| Crystal | Symmetry | System | Functional | Remark | Result |
|---|---|---|---|---|---|
| ZrSn2Se6 | R-3 | - | rVV10 | - | elastic stiffness c33 32.58 GPa; elastic stiffness c44 6.60 GPa; Poisson's ratio (Hill) 0.332 |
| Sc2InYN4 (scandium indium yttrium nitride) | P2/m | - | SG4 | - | directionally averaged hole effective mass (harmonic mean) 0.398 m_e; modulus of rigidity (Hill average) 126.1 GPa; isotropic Young's modulus in the Voigt–Reuss–Hill (VRH) scheme 310.0 GPa; Poisson's ratio (Hill) 0.229; longitudinal sound velocity v_l (polycrystalline) 7.795 km/s |
| ordered Sn0.5Ge0.5 | P3m1 | +1.5% biaxial strain parallel to (11-20), zero out-of-plane strain | GFN1-xTB (tight binding) | without LO-TO splitting | highest optical phonon frequency at Γ 251 1/cm |
| HfTaNi4Si4 (hafnium tantalum nickel silicide) | Cmmm | at p = 20 GPa | PBEsol | - | average volume per atom 12 Å3/atom |
| ordered Sr0.5Ca0.5CuSi | P4mm | - | rev-vdW-DF2 | - | average volume per atom 20 Å3/atom |
| orthorhombic SrCuO2 | - | (010) biaxial strain, ε = -1% | r²SCAN | - | average volume per atom 14 Å3/atom |
| dicyanogen (C2N2) | Pbca | - | vdW-DF3-opt1 | - | average volume per atom 15 Å3/atom |
| Li2ZnGeSe4 | Pc | - | PBEsol | - | average nearest-neighbor distance around Li (CN = 4) 2.531 Å |
| Al-Zn compound AlZn3 | R-3m | - | rMS-RPBEl | - | N(E) within ~0.2 eV of E_F 0.288 states/eV per atom; ⟨v_F⟩ 13.78 10⁵ m/s |
| Mg-Zr-Ir-In compound MgZrIrIn | F-43m | - | HSE06 | - | average volume per atom 18 Å3/atom |
| Zr-Au-Al compound ZrAuAl | P6_3/mmc | -1.5% uniaxial deformation along [11-20] | PET-OMAD-S (machine-learned potential) | - | lowest ω_opt(Γ) (< 0 if imaginary) -67.44 1/cm |
| SrMg3S4 (strontium magnesium sulfide) | P4/mmm | - | HSE06 | - | ΔH_f -1.6 eV atom⁻¹ |